With RPBE, we obtain for C interstitial at the asymmetric 86° (8 9̄ 1 5)/(4 3̄ 1̄ 1̄5) grain boundary in hcp Ru (site no. 17 of 84 in order of increasing energy from a machine-learning potential, 0.97 solutes per nm²) (remark: not checked against measurements) a segregation energy E_seg, referenced to the lowest-energy site in bulk Ru (negative means segregation is favorable) of -1.04 eV.